When platinum(II) sulfide (space group P63/mmc) is calculated with DFT-PBEsol, the density of states N(E) averaged over approximately EF ± 0.2 eV is 0.550 states/eV per atom.
When SrSnS3 (space group P63/mmc) is calculated with PBE+D3(BJ) (remark: doubtful), the density of states N(E) averaged over approximately EF ± 0.2 eV is 0.146 states/eV per atom.
When CuAl3 (space group P4/mmm) is calculated with DFT-PBE, the density of states N(E) averaged over approximately EF ± 0.2 eV is 0.294 states/eV per atom, the average vF is 11.11 10⁵ m/s, the arithmetic mean of the Voigt and Reuss shear moduli is 48.72 GPa, the Young's modulus E in the Hill approximation is 124.6 GPa, the Hill-averaged Poisson ratio is 0.278 and the speed of sound (longitudinal, polycrystalline) is 6.315 km s⁻¹.
We ran WC on Pb2ZrNbO6 (space group P4/mmm) (+3% uniaxial strain along [110]) and found that its density of states N(E) averaged over approximately EF ± 0.2 eV is 0.334 states/eV per atom and its uniaxial stress (+ tensile, − compressive) is 4.210 GPa.
We ran LAK on NbAg (space group P4/mmm) (-3% biaxial strain in the (001) plane) and found that its density of states N(E) averaged over approximately EF ± 0.2 eV is 0.743 states/eV per atom and its average vF is 6.245 10⁵ m/s.
We ran DFT (r2SCAN) on NbS (space group P-6m2) and found that its density of states N(E) averaged over approximately EF ± 0.2 eV is 0.599 states/eV per atom and its average vF is 5.776 10⁵ m/s.
We ran DFT-PBEsol on Ru2RhNi (space group P2/m) (at 5 GPa) and found that its density of states N(E) averaged over approximately EF ± 0.2 eV is 1.283 states/eV per atom and its average vF is 3.654 10⁵ m/s.
When In2AlN2Sb (space group P3m1) is calculated with DFT (LDA) (remark: doubtful), the density of states N(E) averaged over approximately EF ± 0.2 eV is 0.194 states/eV per atom.
When ordered PtSe1.5Te0.5 (space group P3m1) (-0.8% (0001) biaxial strain) is calculated with rev-vdW-DF2, the density of states N(E) averaged over approximately EF ± 0.2 eV is 0.548 states/eV per atom, the strain energy per atom is 1.046 meV/atom and the direction-averaged in-plane stress σip (positive for tension) is -0.996 GPa.
We ran DFT-PBE on Au4VO4 (space group I-42m) and found that its density of states N(E) averaged over approximately EF ± 0.2 eV is 0.356 states/eV per atom.
When PtNi3Ge2Si2 (space group Pm) ([001] axis strained uniaxially by +1%) is calculated with DFT (LDA), the density of states N(E) averaged over approximately EF ± 0.2 eV is 0.301 states/eV per atom, the strain energy per atom is 0.546 meV/atom and the uniaxial stress (+ tensile, − compressive) is 1.299 GPa.
We ran DFT (LDA) on half-Heusler TiFeSb and found that its density of states N(E) averaged over approximately EF ± 0.2 eV is 1.522 states/eV per atom, its average vF is 1.868 10⁵ m/s, its spin polarization near the Fermi level is -29.09 % and its maximum atom-resolved spin moment is 0.437 μ_B.